First-principles data

When the (10-10) facet of Cs3F2Cl (P-3m1) (3.8 Å film) is calculated with HISS, the calculated direct gap Eg,dir is 6.125 eV.